DFT results

Ge(111) with a full layer of H, one on each top Ge atom, etch step (*Ge)GeCl3 + Cl(g) → *Ge• + GeCl4(g) (Cl• breaking the last Ge-Ge back bond), 1.25 nm² surface cell by HSE06-D3(BJ)//r2SCAN+rVV10 (remark: this method missed its lab check on barriers; a barrierless path may exist; any barrier to the etchant's arrival is left out; its electronic state is in doubt; semilocal DFT tends to lower or remove radicals' barriers; the saddle covers only a later part of the step) -> activation barrier relative to the initial state 0.28 eV, overall barrier including desorption (largest rise from any state to a later one) 0.65 eV
PtAl2 (Fm-3m, no. 225), substitutional Hf impurity at the Pt site by PBEsol on r2SCAN geometries (remark: not checked against measurements) -> solution energy of Hf relative to bulk Hf and bulk Pt 4.62 eV